Cu3Pt (Pmmm, orthorhombic) / PBEsol / density 12.95 g/cc / average nearest-neighbor distance ⟨dNN⟩ 2.533 Å / lattice constant a 2.685 Å / unit-cell edge length b 3.521 Å / lattice parameter c 5.231 Å / mean Pt-site bond distance (CN = 12) 2.618 Å
Co2Si2Zr (I4/mmm, tetragonal) / rev-vdW-DF2 / average DOS within approximately ±0.2 eV of the Fermi level 0.509 states/eV per atom